DFT results

hydrolytic Si–O bond scission in water for the SiH2(OSiH3)–OSiH3 cluster model of hydrogen silsesquioxane (HSQ), 3 further explicit waters, in pure water, associative path; PBE0-D3(BJ)/SMD//B3LYP-D4 (remark: this method missed its lab check; in ωB97M-V/SMD it lies below a neighboring minimum, so is no barrier from that side; the vibrations don't confirm a saddle); Gibbs energy of activation Δ‡G for TS1 measured from the isolated reactants (formation of the Si-O bond, 25 °C) 43.5 kJ/mol
Si-O bond breaking by HF2⁻ (aqueous, SiO_xN_y cluster model Si(OSiH3)2(NH2)-OSiH3), 3 further explicit waters, etchant at 1 mol/L, associative path; LC-ωPBE-D3(BJ)/SMD//B3LYP-D4 (remark: this method missed its lab check; in ωB97M-V/SMD it lies below a neighboring minimum, so is no barrier from that side); Gibbs energy of activation Δ‡G for TS1 measured from the isolated reactants (formation of the Si-F bond, 25 °C) 43.6 kJ/mol
oxidation of the Ge–H bond in the SiGe cluster model Ge(SiH3)F2–H by H2O2 in aqueous solution, 3 further explicit waters, etchant at 1 mol/L, multistep oxidation; r2SCAN-D4/SMD//B3LYP-D4 (remark: this method missed its lab check; in ωB97M-V/SMD it lies below a neighboring minimum, so is no barrier from that side); Gibbs energy of activation for TS1 measured from the separated reactants (Ge-O formation and H transfer, 25 °C) 27.8 kJ/mol
Ge–Ge bond rupture on NH2O⁻ attack in aqueous medium (germanium represented by the cluster Ge(GeH3)(OH)2–GeH3), 3 further explicit waters, etchant at 1 mol/L, associative path; r2SCAN-D4/SMD//B3LYP-D4 (remark: this method missed its lab check; no saddle was found, so a constrained structure stands in for it); Gibbs energy of activation Δ‡G for TS1 measured from the isolated reactants (formation of the Ge-O bond, 25 °C) 13.2 kJ/mol
the aqueous cleavage of the Nb-O bond of NbO(OH)2-ONbO(OH)2 (a cluster model of Nb2O5) by HF2⁻, 3 further explicit waters, etchant at 1 mol/L, a path on which the metal first binds the new group; PBE0-D3(BJ)/SMD//B3LYP-D4 (remark: this method missed its lab check; in ωB97M-V/SMD it lies below a neighboring minimum, so is no barrier from that side; includes the metal's uptake of water; the metal may hold too few waters; forms with a further bridge, which can be much lower, were left out); Gibbs energy of activation for TS1 measured from the separated reactants (Nb-F formation and H transfer, 25 °C) -0.1 kJ/mol
F⁻-assisted reaction SiH2(GeH3)-GeH3 + H2O (aq, Si-Ge cleavage, SiGe cluster model), 3 further explicit waters, etchant at 1 mol/L, direct path with no adduct; ωB97M-V/SMD//B3LYP-D4 (remark: this method missed its lab check; no saddle was found, so a constrained structure stands in for it); first-step Gibbs energy barrier relative to the infinitely separated reactants (Si–O bond making, Si–Ge bond breaking and H transfer, 25 °C) 88.6 kJ/mol
aqueous cleavage of the Si-N bond of Si(OH)2-NH in the ring Si(OH)2NH(SiH2NH) (a cluster model of silicon nitride) by HF with H3O⁺, 3 further explicit waters, etchant at 1 mol/L, its parts already together, associative path; LC-ωPBE-D3(BJ)/SMD//B3LYP-D4 (remark: this method missed its lab check; in ωB97M-V/SMD it lies below a neighboring minimum, so is no barrier from that side); free energy of activation from the separated reactants to the first transition state at 25 °C (Si–F bond formation with 2 hydrogen transfers) -3.3 kJ/mol
aqueous-phase reaction in which the HO2⁻ anion oxidizes the Si-H bond of a Si(SiH3)F2-H cluster used to model silicon, 3 further explicit waters, etchant at 1 mol/L, multistep oxidation; ωB97M-V/C-PCM//B3LYP-D4 (remark: this method missed its lab check; no saddle was found, so a constrained structure stands in for it); Gibbs energy of activation Δ‡G for TS1 measured from the isolated reactants (formation of the Si-O bond, 25 °C) 18.9 kJ/mol
wet chemical oxidation of the Ge-Si bond in SiGe (cluster model GeH3-SiH3) by aqueous H2O2, 3 further explicit waters, etchant at 1 mol/L, multistep oxidation; r2SCAN-D4/SMD//B3LYP-D4 (remark: this method missed its lab check; in ωB97M-V/SMD it lies below a neighboring minimum, so is no barrier from that side); free energy of activation from the separated reactants to the first transition state at 25 °C (Si–O bond formation with 2 hydrogen transfers) 80.9 kJ/mol
the aqueous cleavage of the Ge-Ge bond of GeHF2-GeH3 (a cluster model of germanium) by HF2⁻, 3 further explicit waters, etchant at 1 mol/L, associative path; ωB97M-V/SMD//B3LYP-D4 (remark: this method missed its lab check; no saddle was found, so a constrained structure stands in for it); Gibbs energy of activation for TS1 measured from the separated reactants (Ge-F formation and H transfer, 25 °C) 26.9 kJ/mol
reaction Si(OH)3-SiH3 + H2O (Si-Si cleavage, aqueous, Si cluster model), 1 further explicit water, in pure water, associative path; ωB97M-V/SMD//B3LYP-D4 (remark: this method missed its lab check; in ωB97M-V/SMD it lies below a neighboring minimum, so is no barrier from that side); Gibbs energy of activation Δ‡G for TS1 measured from the isolated reactants (formation of the Si-O bond, 25 °C) 65.3 kJ/mol
reaction Si(GeH3)F2-H + F⁻ (Si-H cleavage, aqueous, SiGe cluster model), 3 further explicit waters, etchant at 1 mol/L, associative path; LC-ωPBE-D3(BJ)/SMD//B3LYP-D4 (remark: this method missed its lab check; no saddle was found, so a constrained structure stands in for it; in ωB97M-V/SMD it lies below a neighboring minimum, so is no barrier from that side); Gibbs energy of activation Δ‡G for TS1 measured from the isolated reactants (formation of the Si-F bond, 25 °C) 34.3 kJ/mol
Si-N bond breaking by H2O (aqueous, Si3N4 cluster model Si(NH2)2F-N(SiH3)2), 3 further explicit waters, in pure water, associative path; ωB97M-V/SMD//B3LYP-D4 (remark: this method missed its lab check; in ωB97M-V/SMD it lies below a neighboring minimum, so is no barrier from that side); Gibbs energy of activation Δ‡G for TS1 measured from the isolated reactants (formation of the Si-O bond, 25 °C) 44.9 kJ/mol; Gibbs energy of the hydrogen-transfer transition state TS5 referenced to infinitely separated reactants at 25 °C 20.7 kJ/mol; Gibbs energy of the seventh transition state relative to the separated reactants (Si-N breaks, 25 °C) 16.3 kJ/mol
the aqueous cleavage of the Ge-Cl bond of Ge(OH)3-Cl by OH⁻, 3 further explicit waters, etchant at 1 mol/L, associative path; ωB97M-V/SMD//B3LYP-D4 (remark: this method missed its lab check; in ωB97M-V/SMD it lies below a neighboring minimum, so is no barrier from that side); Gibbs energy of activation Δ‡G for TS1 measured from the isolated reactants (formation of the Ge-O bond, 25 °C) 3.3 kJ/mol; ΔG of TS2 vs. separated reactants (H transfer, 25 °C) 10.6 kJ/mol; ΔG(separated reactants → TS3, 25 °C) for Ge–Cl cleavage coupled with 2 H transfers 7.1 kJ/mol
Si–O bond cleavage at SiF2-O in the SiF2O(SiH2O)2 ring (a cluster model of strained SiO2) by H3PO4 in aqueous solution, 3 further explicit waters, etchant at 1 mol/L, associative path; ωB97M-V/C-PCM//B3LYP-D4 (remark: this method missed its lab check; in ωB97M-V/SMD it lies below a neighboring minimum, so is no barrier from that side); Gibbs energy of activation Δ‡G for TS1 measured from the isolated reactants (formation of the Si-O bond, 25 °C) 34.1 kJ/mol
the aqueous cleavage of the Si-O bond of SiF3-OSi(NH2)3 (a cluster model of silicon oxynitride) by HF2⁻, 3 further explicit waters, etchant at 1 mol/L, associative path; PBE0-D3(BJ)/SMD//B3LYP-D4 (remark: this method missed its lab check; no saddle was found, so a constrained structure stands in for it); Gibbs energy of activation for TS1 measured from the separated reactants (Si-O formation and H transfer, 25 °C) 28.5 kJ/mol
Ge–Si hydrolysis (cluster: Ge(SiH3)2F-SiH3, model for: SiGe, reagent and solvent: water), 3 further explicit waters, in pure water, associative path; r2SCAN-D4/SMD//B3LYP-D4 (remark: this method missed its lab check; no saddle was found, so a constrained structure stands in for it); Gibbs energy of activation Δ‡G for TS1 measured from the isolated reactants (formation of the Ge-O bond, 25 °C) 34.9 kJ/mol
acidic hydrolysis of SiH(SiH3)2–F (a cluster model for Si after halogen-based etching) at its Si–F bond by H3O⁺ in water, 3 further explicit waters, etchant at 1 mol/L, associative path; LC-ωPBE-D3(BJ)/SMD//B3LYP-D4 (remark: this method missed its lab check; no saddle was found, so a constrained structure stands in for it; probably too high, as the hydronium must stay beside the bond); Gibbs energy of activation Δ‡G for TS1 measured from the isolated reactants (formation of the Si-O bond, 25 °C) 71.2 kJ/mol
aqueous Ge–H oxidation of germanium, modeled as a Ge(GeH3)2F-H cluster, with H2O2 as the oxidant, 3 further explicit waters, etchant at 1 mol/L, multistep oxidation; r2SCAN-D4/SMD//B3LYP-D4 (remark: this method missed its lab check; in ωB97M-V/SMD it lies below a neighboring minimum, so is no barrier from that side); free energy of activation from the separated reactants to the first transition state at 25 °C (Ge–O bond formation with 2 hydrogen transfers) 47.2 kJ/mol
NH3-assisted hydrolysis of the Ge–Ge bond in the germanium cluster model Ge(GeH3)(OH)2-GeH3 in aqueous solution, 3 further explicit waters, etchant at 1 mol/L, associative path; r2SCAN-D4/SMD//B3LYP-D4 (remark: this method missed its lab check; in ωB97M-V/SMD it lies below a neighboring minimum, so is no barrier from that side); Gibbs energy of activation for TS1 measured from the separated reactants (Ge-O formation and H transfer, 25 °C) 40.9 kJ/mol
oxidation of the Si-Si bond in the silicon cluster model Si(SiH3)F2-SiH3 by aqueous H2O2/HCl, 3 further explicit waters, etchant at 1 mol/L, its parts already together, multistep oxidation; ωB97M-V/SMD//B3LYP-D4 (remark: this method missed its lab check; in ωB97M-V/SMD it lies below a neighboring minimum, so is no barrier from that side); Gibbs energy of activation for TS1 measured from the separated reactants (Si-O formation and H transfer, 25 °C) 50.0 kJ/mol
Si–O bond cleavage by HF in the low-k organosilicate cluster model Si(CH3)3-OSiH3 in aqueous solution, 3 further explicit waters, etchant at 1 mol/L, associative path; DLPNO-CCSD(T)/CBS//B3LYP-D4 plus ωB97M-V/SMD solvation (remark: this method missed its lab check; in ωB97M-V/SMD it lies below a neighboring minimum, so is no barrier from that side); free energy of activation from the separated reactants to the first transition state at 25 °C (Si–F bond formation with 2 hydrogen transfers) 120.6 kJ/mol; ΔG(separated reactants → TS2) for Si–O bond cleavage with 2 transfers of H at 25 °C 117.6 kJ/mol
the aqueous oxidation of the Ge-Si bond of Ge(OH)2F-SiH3 (a cluster model of SiGe) by H2O2, 3 further explicit waters, etchant at 1 mol/L, multistep oxidation; PBE0-D3(BJ)/SMD//B3LYP-D4 (remark: this method missed its lab check; no saddle was found, so a constrained structure stands in for it); Gibbs energy of activation Δ‡G for TS1 measured from the isolated reactants (formation of the Si-O bond, 25 °C) 33.2 kJ/mol
reaction GeH(SiH3)(OH)-H + F⁻ (Ge-H cleavage, aqueous, SiGe cluster model), 3 further explicit waters, etchant at 1 mol/L, associative path; ωB97M-V/SMD//B3LYP-D4 (remark: this method missed its lab check; no saddle was found, so a constrained structure stands in for it); Gibbs energy of activation Δ‡G for TS1 measured from the isolated reactants (formation of the Ge-F bond, 25 °C) 64.7 kJ/mol; Gibbs energy at 25 °C of the second transition state, where the germanium–hydrogen bond breaks, referenced to infinitely separated reactants 148.7 kJ/mol